First-principles data

HfNbMo2 in Fm-3m | PBEsol (remark: doubtful: the k-mesh, or the interpolation on it, may be too coarse) | lowest zone-centre optic mode frequency (negative when imaginary) 177.5 cm⁻¹
Y2NBi in P4/nmm, -2% biaxial strain in the (110) plane | HSE06 | lowest zone-centre optic mode frequency (negative when imaginary) 50.95 cm⁻¹
SiH3I in Pmn21, at 4.5 GPa | r2SCAN+D3(BJ) | lowest zone-centre optic mode frequency (negative when imaginary) 62.38 cm⁻¹
Ta4RhAu3 in I4/mmm | PBEsol | lowest zone-centre optic mode frequency (negative when imaginary) 49.87 cm⁻¹
Ba2HFI2 in P-4m2 | PBEsol | lowest zone-centre optic mode frequency (negative when imaginary) 65.16 cm⁻¹ | average ε∞ 4.382 | long-wavelength refractive index n∞ averaged over polarisation directions 2.093 | optical anisotropy Δn (ne − no) -0.003
Ta5Ni2 in I4/mmm, on the lattice of Ta5Pd2 | SevenNet-0 (machine-learned potential) | lowest zone-centre optic mode frequency (negative when imaginary) 35.73 cm⁻¹
GeTe in Cmc21, on the lattice of SiTe | r2SCAN+D3(BJ) | lowest zone-centre optic mode frequency (negative when imaginary) 16.55 cm⁻¹
HfZrAg2 in P4mm | PBEsol | lowest zone-centre optic mode frequency (negative when imaginary) 118.6 cm⁻¹ | phonon-limited basal-plane resistivity at room temperature 13.87 μΩ-cm | c-axis ρe-ph at room temperature 16.88 μΩ-cm | λep 0.259 | electron mean free path (EMFP) at room temperature 9.201 nm
CoPd7 in Fm-3m | PET-OMat-S (machine-learned potential) | lowest zone-centre optic mode frequency (negative when imaginary) 66.09 cm⁻¹
Al2SnS in I-42d | r2SCAN | lowest zone-centre optic mode frequency (negative when imaginary) 75.48 cm⁻¹ | average ε∞ 11.10 | long-wavelength refractive index n∞ averaged over polarisation directions 3.332
CoB in Pnma, -1.6% biaxial strain in the (001) plane | r2SCAN | lowest zone-centre optic mode frequency (negative when imaginary) 216.6 cm⁻¹
CuScS2 in I-42d, +1.12% shear strain between [001] and [110] | r2SCAN | lowest zone-centre optic mode frequency (negative when imaginary) 65.47 cm⁻¹ | average ε∞ 7.555 | long-wavelength refractive index n∞ averaged over polarisation directions 2.749
Hf2PdGa in Fm-3m | PET-MAD-S 1.6 (machine-learned potential) | lowest zone-centre optic mode frequency (negative when imaginary) 59.41 cm⁻¹
Ag2HgGeSe3Te in Cm, at 2 GPa | PET-OMAD-S+D3(BJ) (machine-learned potential) | lowest zone-centre optic mode frequency (negative when imaginary) 20.32 cm⁻¹
Ga5PAs3Sb in Imm2 | PBEsol | lowest zone-centre optic mode frequency (negative when imaginary) 48.94 cm⁻¹
Hg5S4Te in I-4m2 | HSE06 | lowest zone-centre optic mode frequency (negative when imaginary) 15.04 cm⁻¹